DFT results

The reaction Ru(EtCp)2 → C14H17Ru* + H* (by C-H scission; Ru(EtCp)2 = bis(ethylcyclopentadienyl)ruthenium) at a full inhibitor layer of imidazole (bound by imidazole → C3H3N2* + ½ H2; 4.4 per nm²) on bare (0001) face of ruthenium (lateral cell area: 1.57 nm²) was studied in r2SCAN+rVV10 (remark: not checked against measurements; the inhibitors move aside, over an unknown barrier; the top may be a constrained point on the way into the layer), where its transition-state energy (relative to the separated reactants) equals 1.52 eV, its activation barrier (from the adsorbed state) equals 2.17 eV and its shift of the transition-state energy by the inhibitor (inhibited less uninhibited surface, each at its best site) equals 3.81 eV.
Within HSE06-D3(BJ)//r2SCAN+rVV10, bis(acetylacetonato)dioxomolybdenum adsorbed on OH-terminated amorphous Al2O3 (7.2 OH nm⁻²) (lateral cell area: 2.22 nm²) (remark: not checked against measurements; includes a surface proton's move; one patch of a glass that a learned potential made; the slab has a lower form) is found to have a molecular adsorption energy (negative if bound) of -2.20 eV.
The reaction [C6H6N]* + HfCl4 → Cl* + [C6H6N]HfCl3 at a full inhibitor layer of aniline (bound by aniline + NH2* → C6H6N* + NH3; 3.8 per nm²) on monoclinic HfO2(001) (aminated, bridging NH2: 3.8 nm⁻², bridging OH: 3.8 nm⁻²) (1.06 nm² surface unit cell, gas-phase pressure of 10 Pa) was studied in transition-state theory on HSE06-D3(BJ)//r2SCAN+rVV10 (remark: not checked against measurements; in the adsorbed product the ligand only bridges to the surface; the slab has a lower form; with estimated vibrations), where its Arrhenius activation energy of desorption of the gaseous product (250 °C) equals 1.67 eV and its log10 of the rate constant of desorption of the gaseous product in s⁻¹ (250 °C) equals 3.1.
The reaction Si-H* + Hf(MeCp)2Me(OMe) → Si-Hf(MeCp)2(OMe)* + CH4 (Hf(MeCp)2Me(OMe) = methoxo(methyl)bis(methylcyclopentadienyl)hafnium) on SiO2(101) in the α-cristobalite phase functionalized with Si-H groups at 4.9 nm⁻² (lateral cell area: 1.63 nm²) was studied in r2SCAN+rVV10, where its H-C distance at the transition state (a bond that the reaction forms) equals 1.49 Å, its Hf-Si distance at the transition state (a bond that the reaction forms) equals 3.12 Å, its Si-H distance at the transition state (a bond that the reaction breaks) equals 1.78 Å, its Hf-C distance at the transition state (a bond that the reaction breaks) equals 2.46 Å and its lower bound on the transition state's imaginary frequency equals 1060 cm-1.
Within r2SCAN+rVV10, the reaction Ru(tmm)(CO)3 → C7H5O3Ru* + H* (by C-H scission; Ru(tmm)(CO)3 = tricarbonyl(trimethylenemethane)ruthenium) at a full inhibitor layer of acetic acid (bound by AcOH → C2H3O2* + ½ H2; 7.2 per nm²) on bare (111) face of platinum (lateral cell area: 1.67 nm²) (remark: not checked against measurements; a structure isn't fully relaxed; an inhibitor lifts off the surface, over an unknown barrier; from a constrained structure, not a true saddle; includes a rearrangement of the surface; other bonds change too; the inhibitors move aside, over an unknown barrier) is found to have a transition-state energy (relative to the separated reactants) of 3.47 eV, an activation barrier (from the adsorbed state) of 3.84 eV and a shift of the transition-state energy by the inhibitor (inhibited less uninhibited surface, each at its best site) of 6.50 eV.
The reaction C6H18NSi2* → CH3* + C5H15NSi2* at a full inhibitor layer of hexamethyldisilazane (bound by SiMe3(NHSiMe3) → Si2C6H18N* + ½ H2; 1.7 per nm²) on bare TiN(100) (1.78 nm² cell) was studied in r2SCAN+rVV10 (remark: an unconfirmed saddle; the saddle may be that of another motion), where its Bader charge of the reacting Ti atom at the transition state equals 1.87 e, its Bader charge of the reacting Si atom at the transition state equals 2.94 e and its Bader charge of the reacting C atom at the transition state equals -0.68 e.
Within r2SCAN+rVV10, the reaction C5H13O3Si* + H* → C5H14O3Si at a full inhibitor layer of trimethoxy(propyl)silane (bound by Si(nPr)(OMe)3 + H* → SiC5H13O2* + CH4O; 2.0 per nm²) on amorphous WO3 with 4.1 OH per nm² (a model of tungsten's native oxide) (1.46 nm² cell) (remark: one patch of a glass that a learned potential made; the reference surface relaxed to a lower form) is found to have a H-O distance at the transition state (a bond that the reaction forms) of 1.26 Å, a O-H distance at the transition state (a bond that the reaction breaks) of 1.26 Å, a O-W distance at the transition state (a bond that the reaction breaks) of 2.17 Å, a lower bound on the transition state's imaginary frequency of 1229 cm-1 and a zero-point correction to the activation barrier of -0.12 eV.
The reaction SiC4H11* → C4H9* + SiH* + H* at a full inhibitor layer of butylsilane (bound by SiH3(nBu) → SiC4H11* + ½ H2; 6.1 per nm²) on bare Cu(111) (1.48 nm² cell) was studied in transition-state theory on r2SCAN+rVV10 (remark: this method missed its lab check on layers' densities and losses; a higher saddle may lie on the way; a surface atom is also pulled from its site; with estimated vibrations), where its Arrhenius activation energy of the forward reaction (250 °C) equals 2.24 eV, its log10 of the prefactor of the forward reaction in s⁻¹ (250 °C) equals 12.9, its log10 of the rate constant of the forward reaction in s⁻¹ (250 °C) equals -8.6 and its log10 of the forward rate per site in s⁻¹, ignoring the reverse reaction (250 °C) equals -8.6.
Bis(cyclopentadienyl)dimethylhafnium adsorbed on a full inhibitor layer of butanethiol (bound by BuSH → C4H9S* + ½ H2; 6.1 per nm²), less one molecule per cell, on bare W(110) (1.48 nm² cell) was studied in transition-state theory on optB88-vdW//r2SCAN+rVV10 (remark: not checked against measurements; the reference layer relaxed to a lower form; with estimated vibrations), where its log10 of the rate constant of molecular desorption in s⁻¹ (150 °C) equals 9.9, its log10 of the rate constant of molecular desorption in s⁻¹ (250 °C) equals 11.4 and its log10 of the rate constant of molecular desorption in s⁻¹ (350 °C) equals 12.4.
Within rev-vdW-DF2//r2SCAN+rVV10, MoCl5 adsorbed on a full inhibitor layer of pyridine (bound by pyridine → C5H4N* + ½ H2; 5.2 per nm²), less one molecule per cell, on bare cubic-phase TaN(100) with a distortion (lateral cell area: 1.54 nm²) (remark: not checked against measurements; its electronic state is in doubt; the adsorbed precursor is ionized, so this holds only at about one per cell; the ideal slab's distortion is peculiar to this cell) is found to have a molecular adsorption energy (negative if bound) of -1.95 eV.
The reaction Hf(OtBu)4 → Hf(OtBu)3* + OtBu* (Hf(OtBu)4 = tetrakis(tert-butoxo)hafnium) on NiAl (110), bare (lateral cell area: 0.92 nm²) was studied in r2SCAN+rVV10 (remark: not checked against measurements), where its reaction energy (from the separated reactants to the adsorbed products) equals -0.89 eV.
The reaction MoCl5 → MoCl4* + Cl* on hydroxylated hexagonal La2O3(0001) slab with a surface OH concentration of 10.0 nm⁻² (1.20 nm² surface unit cell, gas-phase pressure of 10 Pa) was studied in transition-state theory on rev-vdW-DF2//r2SCAN+rVV10 (remark: this method missed its lab check on sticking probabilities; a higher saddle may lie on the way; a lower path may exist; other bonds change too; the slab has a lower form; the surface has many forms, and lower ones may exist), where its log10 of the reverse rate constant in s⁻¹ (250 °C) equals 10.0.